| formula | space group | functional | V/N [A^3/atom] |
|---|---|---|---|
| Pt3Ni4 | R3 | PBEsol | 12.6 |